With r²SCAN, we obtain for a Zn atom (bonded to 4 O; 3.72 Å from the defect) at an O vacancy holding one H (charge -1; as H on metal; the missing O was bonded to 3 In and 1 Zn; nearest metals Zn at 2.1 Å, In at 2.3 Å, In at 2.5 Å, In at 2.5 Å and In at 2.8 Å) in amorphous InGaZnO4 of low density (5.53 g/cm³) (remark: not checked against measurements; a learned potential made the glass; it may ionize in a larger cell; metals trap two of the electrons, and in HSE06 such forms are almost never as stable as charge +1; without the cell's charged background, about 0.2 eV higher per unit of positive charge; with the core hole its sign may differ) a ΔE_B(Zn 1s, initial state) with respect to the pristine-film Zn average of 0.12 eV and an initial-state Zn 1s core-level shift (CLS) from the same atom's binding energy in the pristine structure of -0.10 eV. With HSE, we obtain for the N_O–V_Al center in rhombohedral perovskite LAO (lowest-energy configuration for each charge state) (remark: rough, as the host's stress is far from linear; not checked against measurements) a relaxation volume at charge +2, Fermi level at the top of the valence band of 7.9 Å³, a trace of the relaxation volume tensor for q = +2, E_F at the CBM of 5.0 Å³, a change in formation energy per unit tensile biaxial strain in the (001) plane for charge state +2 with the Fermi level at the valence band maximum of -177 meV/%, a dE_f/dε for uniaxial stress ∥ [100] (ε > 0 in tension, q = +2, E_F = E_VBM, min. over orientations) of -115 meV/% and a formation energy change per unit tensile strain under [100] uniaxial stress, highest value over orientations, q = +2, E_F at the valence band maximum of 7 meV/%. With r²SCAN, we obtain for a Ga atom (bonded to 5 O; 2.70 Å from the defect) at interstitial H (charge -1; as a hydroxyl; nearest metals Ga at 2.4 Å, Zn at 2.5 Å, Zn at 2.6 Å, Zn at 2.6 Å and Ga at 2.7 Å) in amorphous GaZnO_x (Ga/Zn = 2/1) (remark: such values missed their lab check; a learned potential made the glass; metals trap two of the electrons; includes a lasting rearrangement of the glass) a ⁷¹Ga QCC (C_Q) of -10.0 MHz and an electric field gradient asymmetry parameter of 0.59. Calculations on layered hexagonal (held flat) AlN with Si on 6.25% of the cation sites and compensating vacancies on 2.08% of the cation sites (clamped to the wurtzite phase's (0001) plane at +1% biaxial strain, one quasi-random Al44Si3N48 cell) with r2SCAN+rVV10 yield a Q_Bader(Al), mean of 2.53 e, a Q_Bader(Si), mean of 3.19 e and a Q_Bader(N), mean of -2.52 e. With r²SCAN, we obtain for an extra Ru atom in amorphous GeO2 (Fermi level at mid-gap) (remark: not checked against measurements; a learned potential made the glass; a higher charge may be more stable) a stable charge state q of 1 e. Calculations on the Pb_Ga defect in beta-gallium(III) oxide (Ga site with 6 O ligands, mean bond length 2.00 Å, net spin moment 0 μB when the charge is +1 and 1 μB when it is 0) with HISS (remark: one charge is never the lowest (negative U); the host also self-traps holes; such values missed their lab check) yield a vertical emission energy for radiative hole capture at charge state 0 of 2.75 eV. Calculations on the C_O–Nb_Hf center in monoclinic hafnia (charge +2, spin 1/2, on the O site with 3 Hf at a mean 2.08 Å, about C1 symmetry, nucleus: O with 1 C at 1.40 Å, 1 Nb at 2.19 Å and 2 Hf at 2.23 to 2.24 Å, 1.4 Å from the atom with the most spin) with r2SCAN on HSE06 geometries yield a ¹⁷O quadrupole coupling constant of -6.64 MHz and a spin density integrated over the atom's Voronoi cell of 0.077 electrons. Calculations on near-interface oxygen vacancy in a-ZrO2/a-SiO2 (interface 2, depth 3.0 Å into a-ZrO2, 4 zirconium neighbors) with TASK (remark: one site in one model; one charge is only metastable; the glass itself may hold the carrier; a lower structure may be missing; the same calculation in HSE06 missed its lab check) yield a defect level (+2/+1) above E_V of a-ZrO2 of 4.69 eV.